DFT results

Compound & Symmetry & Case & Method & Magnetic moment [μ_B/atom] \\
\hline
Cu3Au-type Ni3In & - & +5.4% shear strain between [110] and [001] & rVV10 & 0.18 \\
Fe5PtNi2 & I4/mmm, tetragonal & - & HSEsol & 2.18 \\